r2SCAN meta-GGA gives the (100) surface of Zn2CdO3 (Cmc21) (10.1 Å film) a mean distance to the nearest neighbour of 1.964 Å, a distance between the film's outermost nuclei of 8.753 Å and a shortest distance between two atoms of 1.864 Å.

r2SCAN meta-GGA predicts that tetragonal Co4TaTi5(110) (P4/mmm) (4.2-Å-thick slab) (remark: doubtful) has a mean distance to the nearest neighbour of 2.397 Å, a distance between the film's outermost nuclei of 2.171 Å and a shortest distance between two atoms of 2.335 Å.

DFT (PBEsol) predicts that a (100) film of HfNbPd (about 8 Å thick (on the ordered crystal's own axes), with Ni for the outermost Pd) has a mean distance to the nearest neighbour of 2.623 Å, a height between the outermost atoms of 6.606 Å and a distance from a replaced site to the nearest atom of the rest of the film of 2.558 Å.

r2SCAN meta-GGA gives orthorhombic GaCuZr(010) (Pnma) (6.2-Å-thick slab) a mean distance to the nearest neighbour of 2.567 Å, a distance between the film's outermost nuclei of 4.465 Å and a shortest distance between two atoms of 2.436 Å.

HSE06 hybrid DFT predicts that the (100) surface of Cs3Ag2Cl3Br2 (I4/mmm) (7.7 Å film) has a mean distance to the nearest neighbour of 2.979 Å, a distance between the film's outermost nuclei of 5.735 Å and a shortest distance between two atoms of 2.525 Å.

HSE06 hybrid DFT gives sigma-nickel(II) pyrophosphate(010) (14.7-Å-thick slab) (remark: not the ground state) a mean distance to the nearest neighbour of 1.612 Å, a distance between the film's outermost nuclei of 14.05 Å and a shortest distance between two atoms of 1.513 Å.

r2SCAN meta-GGA predicts that monoclinic W3Ta4Ti4(110) (C2/m) (4.5-Å-thick slab) has a mean distance to the nearest neighbour of 2.559 Å, a distance between the film's outermost nuclei of 3.400 Å and a shortest distance between two atoms of 2.528 Å.

r2SCAN meta-GGA gives tetragonal Al2Pt3Nb(101) (P4/mmm) (10.9-Å-thick slab) a mean distance to the nearest neighbour of 2.582 Å, a distance between the film's outermost nuclei of 10.47 Å and a shortest distance between two atoms of 2.500 Å.

r2SCAN meta-GGA gives rhombohedral NiFe4(10-11) (R-3m) (8.4-Å-thick slab) a mean distance to the nearest neighbour of 2.456 Å, a distance between the film's outermost nuclei of 7.992 Å and a shortest distance between two atoms of 2.420 Å.

r2SCAN meta-GGA predicts that the (010) surface of Ti6CoCu5 (Cmm2) (12.9 Å film) has a mean distance to the nearest neighbour of 2.472 Å, a distance between the film's outermost nuclei of 10.80 Å and a shortest distance between two atoms of 2.226 Å.

r2SCAN meta-GGA predicts that trigonal Mo4W2Nb3(10-10) (P-3m1) (7.8-Å-thick slab) has a mean distance to the nearest neighbour of 2.615 Å, a distance between the film's outermost nuclei of 6.356 Å and a shortest distance between two atoms of 2.483 Å.

r2SCAN meta-GGA gives the (110) surface of GaO (Imm2) (11.5 Å film) a mean distance to the nearest neighbour of 1.864 Å, a distance between the film's outermost nuclei of 10.43 Å and a shortest distance between two atoms of 1.807 Å.